First-principles data

amorphous InGaZnO4, O atom (bonded to 1 Ga and 2 Zn; 3.00 Å from the defect) at an O vacancy holding one H (charge +1; as H on metal; the missing O was bonded to 1 In, 1 Ga and 1 Zn; nearest metals Ga at 1.8 Å, Zn at 2.1 Å, In at 2.4 Å, Zn at 3.0 Å and Ga at 3.5 Å) by LAK on r2SCAN geometries (remark: such values missed their lab check; a learned potential made the glass; includes a lasting rearrangement of the glass) => ¹⁷O C_Q 4.24 MHz